Computed values

| crystal | symmetry | theory | reflectance (450 nm) [%] | reflectance (550 nm) [%] | reflectance (633 nm) [%] | reflectance (650 nm) [%] |
|---|---|---|---|---|---|---|
| Ca3Ga5 | #63 | r2SCAN | 61 | 55 | 56 | 56 |
| SrLa2Rh2 | #12 | r2SCAN | 47 | 44 | 47 | 47 |
| Mg4Rh2SnGe | #187 | r2SCAN | 44 | 53 | 56 | 56 |
| Pd4Pt4Ag | #139 | r2SCAN | 68 | 72 | 75 | 76 |
| ScZr2Ti2 | #127 | r2SCAN | 59 | 60 | 61 | 62 |
| WO2 (tungsten dioxide) | #136 | r²SCAN+U | 10 | 20 | 20 | 19 |
| CaY2Pt2 | #127 | r2SCAN | 41 | 48 | 58 | 58 |
| ZrTi3Ru4 | #47 | r2SCAN | 59 | 58 | 58 | 58 |
| Hf4ZrC5 | I4/m | r2SCAN | 39 | 43 | 45 | 46 |
| Ag7As | #225 | r2SCAN | 69 | 73 | 74 | 76 |
| NbPd2 | Immm | r2SCAN | 53 | 51 | 56 | 56 |
| Co2PtTe6 | #162 | r²SCAN+rVV10 | 54 | 56 | 52 | 52 |